DFT results

Sr3PbTi2O9 (P-3m1), on the lattice of Sr3PbSn2O9; HSE06 hybrid DFT; calculated energy band gap 3.02 eV
InPO (C2/m); HSE06+D3(BJ) (remark: doubtful); hole effective mass (harmonic mean over directions) 0.603 m0